Compound & Space group & Case & Functional & Remark & net spin magnetization integrated over the cell [μB] & Maximum local spin moment [μB] \\
\hline
LiYS2 & I4_1/amd & neutral Li-on-Y antisite defect (Li_Y), 32-atom simulation cell & PBEsol & doubtful: the moment doesn't fit the electron count, so bands are partly filled on this k-mesh & 1.09 & 0.104 \\
NaSc2BiO6 & R3 & neutral Bi vacancy, 40-atom cell & optPBE-vdW & - & 5.001 & 0.585 \\
CaMg6VO8 & P4/mmm & neutral Mg vacancy (site 2 of 3), 32-atom cell & PBEsol & - & 4 & 1.521 \\
B-Ta2O5 & C2/c & Ge substitutional on Ta (Ge_Ta), 1-in-8 replacement & LDA & - & 1 & 0.581 \\
TiSi3O8 & Pmmm & neutral Si vacancy (V_Si) (site 1 of 3), 36-atom simulation cell & TPSS & doubtful: the moment doesn't fit the electron count, so bands are partly filled on this k-mesh & 3.708 & 0.427 \\
Na2H2Ni3P2O10 & P-1 & S substitutional on O (S_O) (site 3 of 4), 1-in-20 replacement & r2SCAN+rVV10 & - & 12 & 1.694 \\
Ag2MnF6 & C2/m & Hg substitutional on Ag (Hg_Ag), 1-in-6 replacement & PBEsol & - & 10 & 3.236 \\
Sn4PtS8Se2 & P3m1 & Sb substitutional on Sn (Sb_Sn) (site 2 of 4), 8.33% Sb doping & rVV10 & doubtful & 0.108 & 0.016 \\
zinc-blende BP & - & Cu replacing B, 1 in 27 & LDA & - & 0.016 & 0.003 \\
ScAlO3 perovskite & - & Co substitutional on Sc (Co_Sc), 1-in-8 replacement & WC & - & 4 & 2.887 \\
RbAlC2O6 & R-3 & Ge substitutional on Al (Ge_Al), 1-in-4 replacement & r2SCAN+rVV10 & - & 1 & 0.285 \\
SrMg3SnN4 & Cm & neutral Mg vacancy (V_Mg) (site 3 of 3), 27-atom simulation cell & r²SCAN & - & 2 & 0.542 \\